First-principles data

MgN₄Nb₂ (space group #63) by r2SCAN → calculated direct band gap 0.99 eV
Mo₃O₅ (space group #15) by r2SCAN+U → cell volume per atom 12 Å³/atom